formula  space group  case  functional  remark  result
Ba2 Ca1 Sr6  C2/m, No. 12  -  PBEsol  -  compression modulus 12 GPa
CaPd6In6  Immm  Au substituting for Pd (site 2 of 2), 16.7% Au  r2SCAN  -  cell parameter a 5.645 Å; lattice parameter b 9.115 Å; c-axis length 9.823 Å; average of the 10 shortest interatomic distances from the doping site 2.874 Å; relative change in mean atomic volume 1.676 %
C4 Mo1 Nb1 Si2  P3m1, No. 156  Si-site Sb (site 1 of 2), substituted fraction x = 1/8  r2SCAN  -  cell parameter a 3.183 Å; c-axis length 11.20 Å; average of the 4 shortest interatomic distances from the doping site 2.122 Å; relative change in mean atomic volume 2.524 %
Hf1 N1 Sn1 Zn1  Cmcm, No. 63  -  r2SCAN  -  density of states N(E) averaged over approximately EF ± 0.4 eV 0.249 states/eV per atom; arithmetic mean of the Voigt and Reuss shear moduli 18.92 GPa; modulus of elasticity (Hill average) 50.32 GPa; Poisson's ratio (Voigt–Reuss–Hill average) 0.330; isotropic aggregate VP 2.986 km s⁻¹; polycrystalline transverse sound velocity 1.506 km s⁻¹
WP2  C2/m  V substituting for W, 8.33% V  PBEsol  -  density of states N(E) averaged over approximately EF ± 0.4 eV 0.326 states/eV per atom
zinc telluride (ZnTe)  P6_422, No. 181  Zn-site Sn, substituted fraction x = 1/12  MS1  doubtful: it includes the strain energy of another functional's geometry  ΔE_sub 0.97 eV
Au3 Cu1 In1  P2_1/c, No. 14  (0 0 1) facet, 16.6 Å slab  r²SCAN+SOC  doubtful  density of states N(E) averaged over approximately EF ± 0.2 eV 0.283 states/eV per atom
Ni6 Sb1  P4/mmm, No. 123  neutral Ni-on-Sb antisite, 28-atom host supercell, Sb-rich regime  MACE-MPA-0 (machine-learned potential)  -  energy of formation 1.58 eV
Al1 Ba1 F6 Li1  P312, No. 149  (11-20) facet, 7.7 Å slab  PBEsol  -  E_vac − E_CBM 1.73 eV
γ′-Cu3Al  -  -  MS-B86bl  -  density of states N(E) averaged over approximately EF ± 0.4 eV 0.307 states/eV per atom
Sc4GeBiTe2  P2/m  -  PET-MAD-S 1.6 (machine-learned potential)  -  arithmetic mean of the Voigt and Reuss shear moduli 39.08 GPa; modulus of elasticity (Hill average) 96.39 GPa; Poisson's ratio (Voigt–Reuss–Hill average) 0.233; isotropic aggregate VP 4.348 km s⁻¹; polycrystalline transverse sound velocity 2.565 km s⁻¹; elastic-constant Debye temperature TD 289.2 K
Ge3 Si10 Sn1  R3m, No. 160  -  r2SCAN  -  cell parameter a 3.929 Å; c-axis length 67.75 Å
ordered PbS0.5Se0.5  I4_1/amd, No. 141  (1 1 0) facet, 8.5 Å slab  PET-MAD-S 1.6 (machine-learned potential)  -  E_surf 0.27 J m⁻²
Fe3As  Pm-3m  -  HSE06  doubtful: it includes the strain energy of another functional's geometry  E_form -0.09 eV per atom
manganese ditelluride (MnTe2)  P-3m1, No. 164  2D sheet, 1 monolayer  rVV10  -  density of states N(E) averaged over approximately EF ± 0.2 eV 0.589 states/eV per atom; spin polarization near the Fermi level -29.16 %; maximum atom-resolved spin moment 2.853 μB; areal magnetocrystalline anisotropy energy density of the film (easy axis positive) 0.801 mJ/m²; orbital moment of the most magnetic element 0.071 μB
Ca1 Co1 Sb2  -  (101) surface slab, around 8 Å in thickness, indices relative to the ordered structure's axes  LDA  -  density of states N(E) averaged over approximately EF ± 0.2 eV 0.483 states/eV per atom